{"compound": "TaN (100) (Fm3̄m)/In₂Si₂O₇ (010) (C2/m) stack, coincidence cell 2", "method": "r2SCAN+rVV10 with HSE06 band edges", "remark": "this method failed a lab check: a barrier's change between two metals on one substrate", "electron Schottky barrier [eV]": 0.644, "hole Schottky barrier [eV]": 4.13}
{"compound": "Ce(001) on LiYF4(101) (scheelite structure)", "method": "r2SCAN+rVV10 with HSE06 band edges", "electron Schottky barrier [eV]": 2.62}
{"compound": "YB₁₂ (110) (Fm3̄m)/GaP (110) (F4̄3m) stack", "method": "r2SCAN+rVV10 with HSE06 band edges", "remark": "this method failed a lab check: a barrier's change between two metals on one substrate", "electron Schottky barrier [eV]": 0.771, "hole Schottky barrier [eV]": 1.44}
{"compound": "Pnnm CuSe2(101) on P4/nmm LaSF(001)", "method": "r2SCAN+rVV10 with HSE06 band edges", "remark": "this method failed a lab check: a barrier's change between two metals on one substrate", "electron Schottky barrier [eV]": 0.124, "hole Schottky barrier [eV]": 2.23}
{"compound": "P63/mmc Ti(0001) on P63/mmc InGaO3(0001)", "method": "r2SCAN+rVV10 with HSE06 band edges", "remark": "this method failed a lab check: a barrier's change between two metals on one substrate", "electron Schottky barrier [eV]": -0.385, "hole Schottky barrier [eV]": 3.68}
{"compound": "Ti₅Si₄ (001) (P4₁2₁2)/Rb₂S (111) (Fm3̄m) stack", "method": "r2SCAN+rVV10 with HSE06 band edges", "remark": "this method failed a lab check: a barrier's change between two metals on one substrate", "electron Schottky barrier [eV]": 0.314, "hole Schottky barrier [eV]": 2.65}
{"compound": "monolayer SnS on Ti(10-11)", "method": "r2SCAN+rVV10 with HSE06 band edges", "remark": "the sheet didn't stay whole; this method failed a lab check: a barrier's change between two contacts, against spectra", "electron Schottky barrier [eV]": 0.841, "hole Schottky barrier [eV]": 1.30}
{"compound": "WC/InGaAs₂ (110) Schottky junction", "method": "r2SCAN with HSE06 band edges", "remark": "this method failed a lab check: a barrier's change between two contacts on one III–V crystal; this method failed a lab check: a barrier's change between two nitrides or other such compounds on Si or Ge", "electron Schottky barrier [eV]": -0.325, "hole Schottky barrier [eV]": 0.843}
{"compound": "Ru₂Si/GaP (100) Schottky junction", "method": "r2SCAN with HSE06 band edges", "remark": "this method failed a lab check: a barrier's change between two contacts on one III–V crystal; this method failed a lab check: a barrier's change between two nitrides or other such compounds on Si or Ge", "electron Schottky barrier [eV]": 1.30, "hole Schottky barrier [eV]": 0.937}
{"compound": "Ni (001) on a HfSiO₄ (100) substrate", "method": "r2SCAN+rVV10 with HSE06 band edges", "electron Schottky barrier [eV]": 2.79}
{"compound": "ML WS₂/Mg (0001) interface", "method": "r2SCAN+rVV10 with HSE06 band edges", "remark": "this method failed a lab check: a barrier's change between two contacts, against spectra", "electron Schottky barrier [eV]": 0.468, "hole Schottky barrier [eV]": 1.60}
{"compound": "Yb₃Ge₅/CdSe (101̄0) Schottky junction", "method": "r2SCAN with HSE06 band edges", "remark": "this method failed a lab check: a barrier's change between two contacts on one III–V crystal; this method failed a lab check: a barrier's change between two nitrides or other such compounds on Si or Ge", "electron Schottky barrier [eV]": -0.359, "hole Schottky barrier [eV]": 1.77}
{"compound": "Ir/Si (111) Schottky junction", "method": "r2SCAN with HSE06 band edges", "electron Schottky barrier [eV]": 0.651, "hole Schottky barrier [eV]": 0.468, "experiment": "Ir on Si: Schottky barrier for electrons 0.77 eV (300 K, n-type; average where reported values spread), Schottky barrier for holes 0.25 eV ((001) face, laterally homogeneous, image-force corrected, I/V)"}
{"compound": "Im-3m Mo(100) on Fm-3m LiF(100)", "method": "r2SCAN+rVV10 with HSE06 band edges", "remark": "this method failed a lab check: a barrier's change between two metals on one substrate", "electron Schottky barrier [eV]": 4.54, "hole Schottky barrier [eV]": 7.31}
{"compound": "ScSi/In₂AsP (001) Schottky junction", "method": "r2SCAN with HSE06 band edges", "remark": "this method failed a lab check: a barrier's change between two contacts on one III–V crystal; this method failed a lab check: a barrier's change between two nitrides or other such compounds on Si or Ge", "electron Schottky barrier [eV]": -0.156, "hole Schottky barrier [eV]": 0.907}
{"compound": "Cu(001) on HfO2(101) (tetragonal zirconia structure)", "method": "r2SCAN+rVV10 with HSE06 band edges", "electron Schottky barrier [eV]": 2.19}
{"compound": "P-6m2 TaN(11-20) on Pnma TlAgTe(001)", "method": "r2SCAN+rVV10 with HSE06 band edges", "remark": "this method failed a lab check: a barrier's change between two metals on one substrate", "electron Schottky barrier [eV]": 0.475, "hole Schottky barrier [eV]": 0.404}
{"compound": "IrO₂ (110) (P4₂/mnm)/KZnF₃ (100) (Pm3̄m) stack", "method": "r2SCAN+rVV10 with HSE06 band edges", "remark": "this method failed a lab check: a barrier's change between two metals on one substrate", "electron Schottky barrier [eV]": 3.10, "hole Schottky barrier [eV]": 3.28}
{"compound": "AuSn (0001) (P6₃/mmc)/SrO (100) (Fm3̄m) stack", "method": "r2SCAN+rVV10 with HSE06 band edges", "remark": "this method failed a lab check: a barrier's change between two metals on one substrate", "electron Schottky barrier [eV]": 2.50, "hole Schottky barrier [eV]": 2.27}
{"compound": "HfRu (110) (Pm3̄m)/B₄C (010) (Cm) stack", "method": "r2SCAN+rVV10 with HSE06 band edges", "remark": "this method failed a lab check: a barrier's change between two metals on one substrate", "electron Schottky barrier [eV]": 2.44, "hole Schottky barrier [eV]": 1.34}
{"compound": "Cr₃C₂ (101) (Pnma)/GeO₂ (110) (P4₂/mnm) stack", "method": "r2SCAN+rVV10 with HSE06 band edges", "remark": "this method failed a lab check: a barrier's change between two metals on one substrate", "electron Schottky barrier [eV]": 0.102, "hole Schottky barrier [eV]": 3.65}
{"compound": "Sc₂C (011̄1) (P3̄m1)/AlN (101̄0) (P6₃mc) stack", "method": "r2SCAN+rVV10 with HSE06 band edges", "remark": "this method failed a lab check: a barrier's change between two metals on one substrate", "electron Schottky barrier [eV]": 2.33, "hole Schottky barrier [eV]": 3.31}
{"compound": "Ti₅Ge₃/CdSe (101̄0) Schottky junction", "method": "r2SCAN with HSE06 band edges", "remark": "this method failed a lab check: a barrier's change between two contacts on one III–V crystal; this method failed a lab check: a barrier's change between two nitrides or other such compounds on Si or Ge", "electron Schottky barrier [eV]": 0.129, "hole Schottky barrier [eV]": 1.29}
{"compound": "Fm-3m LaMg3(100) on Fm-3m CaO(100)", "method": "r2SCAN+rVV10 with HSE06 band edges", "remark": "this method failed a lab check: a barrier's change between two metals on one substrate", "electron Schottky barrier [eV]": 0.808, "hole Schottky barrier [eV]": 4.50}
{"compound": "ML PtTe₂/TiN (100) interface", "method": "r2SCAN+rVV10 with HSE06 band edges", "remark": "this method failed a lab check: a barrier's change between two contacts, against spectra", "electron Schottky barrier [eV]": 0.466, "hole Schottky barrier [eV]": 0.185}
{"compound": "Cr on Ge(110)", "method": "r2SCAN with HSE06 band edges", "electron Schottky barrier [eV]": 0.471, "hole Schottky barrier [eV]": 0.182}
{"compound": "Pt₂Si/Si (111) Schottky junction", "method": "r2SCAN with HSE06 band edges", "electron Schottky barrier [eV]": 0.687, "hole Schottky barrier [eV]": 0.432, "experiment": "Pt2Si on Si: Schottky barrier for electrons 0.78 eV (n-type Si)"}
{"compound": "Im-3m Ta(111) on P-3c1 Mg4Ta2O9(0001)", "method": "r2SCAN+rVV10 with HSE06 band edges", "remark": "this method failed a lab check: a barrier's change between two metals on one substrate", "electron Schottky barrier [eV]": 1.08, "hole Schottky barrier [eV]": 4.80}
{"compound": "In (101) (I4/mmm)/GaSb (111)A (F4̄3m) stack", "method": "r2SCAN+rVV10 with HSE06 band edges", "remark": "this method failed a lab check: a barrier's change between two metals on one substrate", "electron Schottky barrier [eV]": 0.542, "hole Schottky barrier [eV]": 0.0721, "experiment": "In on GaSb: Schottky barrier for electrons 0.6 eV (300 K, n-type; average where reported values spread)"}
{"compound": "TiAl (001) (P4/mmm)/In₂O₃ (110) (Ia3̄) stack", "method": "r2SCAN+rVV10 with HSE06 band edges", "remark": "this method failed a lab check: a barrier's change between two metals on one substrate", "electron Schottky barrier [eV]": -0.526, "hole Schottky barrier [eV]": 3.13}
{"compound": "Fe (110) on a HfGeO₄ (001) substrate", "method": "r2SCAN+rVV10 with HSE06 band edges", "electron Schottky barrier [eV]": 1.92}
{"compound": "Nb₆C₅ (111̄) (C2/m)/SrS (100) (Fm3̄m) stack", "method": "r2SCAN+rVV10 with HSE06 band edges", "remark": "this method failed a lab check: a barrier's change between two metals on one substrate", "electron Schottky barrier [eV]": 0.146, "hole Schottky barrier [eV]": 3.27}